LaZnGa [P63/mmc] by DFT-r2SCAN => modulus of rigidity 46.3 GPa, Young modulus 112 GPa, Poisson's ratio 0.22, density ρ 6.47 g/cc, bulk modulus (K) 63.5 GPa, universal anisotropic index 0.66
NaSr2AcF8 [Pmmm] by DFT-r2SCAN => m*_DOS (electrons) 0.53 m_0, NC (300 K) 9.6e+18 per cm³, E_CB2 − E_CB1 0.88 eV, hole effective mass 4.1 m_0, mdh* 13 m_0, valence band effective density of states Nv at room temperature 1.1e+21 per cm³
monoclinic PbNp2Br8 [#12] by r2SCAN+rVV10 => intralayer hole effective mass 5.6 m_0, mdh* 9.0 m_0, valence band effective density of states Nv at room temperature 6.8e+20 per cm³, spacing between the uppermost valence band and the next one of like spin 0.00 eV, absolute VBM↑–VBM↓ separation 1.02 eV
BaOsO3 [Pm-3m] by DFT-r2SCAN => normalized volume derivative of the magnetic moment, (V/M)(dM/dV) 0.91, bulk modulus (K) 194 GPa